Calculated properties

Compound, Symmetry, Theory, Result
Ni8Cu6Zn, P-3m1, r2SCAN meta-GGA, formation energy 0.00 eV/atom
HgBe₃Te₄, "Pmn2₁, No. 31", HSE06 hybrid DFT, calculated direct gap E_g^dir 2.22 eV